We ran PBEsol on the (100) Al2NbNi surface (space group I-4m2, no. 119) (3.8 Å thin film) and found that its work function φ is 3.99 eV.
When the (10-10) surface of AuCuSn2 (space group P-3m1) (3.7 Å film) is calculated with PBEsol, the work function φ is 4.40 eV.
We ran vdW-DF2 on the (10-10) surface of HfN (space group P63/mmc) (5.5 Å film) and found that its work function φ is 3.63 eV. As measured, HfN (Fm-3m) has a work function of 3.7 eV.
We ran r²SCAN on the (100) Hf3N5Ti2 surface (space group C2/m, no. 12) (18.2 Å thin film) and found that its work function φ is 4.15 eV.
We ran PBE on a (110) film of Sc2BC2 (about 9 Å thick, with Ga for the outermost Sc) and found that its work function φ is 4.87 eV.
When a (110) thin film of AgAu5 (~8 Å slab cut parallel to {210} of the cubic parent structure, with Ni occupying the outermost Au sites) is calculated with r²SCAN (remark: doubtful), the work function φ is 4.35 eV.
When the (11-20) CNTi2 surface (space group R-3m, no. 166) (9.1 Å thin film) is calculated with vdW-DF, the work function φ is 3.41 eV.
When the (11-20) Pd2ScSn2Ta surface (space group R3m, no. 160) (8.9 Å thin film) is calculated with PBE, the work function φ is 4.20 eV.